r2SCAN gives Mg₃₁ZnO₃₂ (space group Pm3̄m) a bulk modulus of 168 GPa. r2SCAN gives a (211)-oriented surface of CaInSn₂ (space group P4/mmm) a work function of 3.61 eV.